PBEsol predicts that a substitutional lead impurity at the lithium site (Pb(Li)) in half-Heusler LiZnP (1/16 substitution) has a lattice constant a of 5.759 Å, a ⟨d⟩ from the doped site to its 4 NNs of 2.708 Å and a ΔV/V (per-atom volumes) of 3.870 %.